Calculations on an In atom (with a share of the trapped electrons; neighbours O at 2.15, 2.17, 2.19 and 2.58 Å; nearest metal Ga at 2.65 Å; 1.97 Å from the defect) at an O vacancy holding one H (charge -1; as H on metal; the missing O was bonded to 2 In and 1 Ga; nearest metals Ga at 1.9 Å, In at 2.0 Å, In at 2.2 Å, Zn at 3.3 Å and Zn at 3.4 Å) in amorphous InGaZnO4 of low density (4.75 g/cm³) with r²SCAN ΔSCF (remark: not checked against measurements; a learned potential made the glass; the structure isn't a minimum in HSE06; metals trap two of the electrons, and in HSE06 such forms are almost never as stable as charge +1; without the cell's charged background, about 0.2 eV higher per unit of positive charge) yield a ΔBE(In 3d) relative to the In mean in the defect-free film of 0.09 eV.